Calculated properties

Calculations on trigonal LaY2Bi3 in P-3m1, trigonal with r²SCAN+rVV10 yield a mean atomic volume of 32.8 Å³/atom.